Simulation summary

Formula; Symmetry; System; Theory; Remark; Result
double perovskite Ba2LuSbO6; -; -; DFT (PBEsol); -; static dielectric constant 24.3
Ta-Mo compound Ta4Mo; P-1, no. 2; -; AM05; -; density of states within about 0.4 eV of the Fermi level 1.013 states/eV per atom
CaPbHfZrO6; Cm, no. 8; -; DFT-LDA; doubtful: the cell and its end members may not have kept one structure; energy of mixing from CaPbHf2O6 and CaPbZr2O6 in the Imm2 structure 0.362 meV/atom
SiC2N4; Pn-3m, no. 224; -; vdW-DF3-opt2; -; computed smallest direct gap 3.909 eV
Pb-Sn compound Pb7Sn3; C2/m, no. 12; -; DFT (PBEsol); -; "lattice constant a 17.41 Å; lattice constant b 4.945 Å; lattice constant c 6.890 Å; density 10.34 g/cm³; mean distance to the nearest neighbour 3.386 Å; β of the conventional cell 102.0 °"
zirconium tin nitride Zr2SnN; R3m, no. 160; -; OFR2; -; formation energy -1.25 eV/atom
RbHBrI; Pm; on the lattice of CsHBrI; SCAN; -; computed band gap 4.19 eV
VFe4AlPb2; R-3m; -; hybrid DFT (HSE06); -; computed smallest direct gap 1.172 eV
V6B3C; Amm2; -; DFT (r2SCAN); -; volume 9.6 Å³/atom
TiAl3-type Pd3In; I4/mmm; +2.25% uniaxial strain along [110], other dimensions held; hybrid DFT (HSE06); -; computed band gap 0.00 eV
Hf-Ga compound HfGa5; Cmmm, no. 65; -; PET-MAD-S 1.6 (machine-learned potential); -; volume 17.0 Å³/atom
Na4OCl2; I4/mmm; -; DFT-LDA; -; electron effective mass 0.36 m_e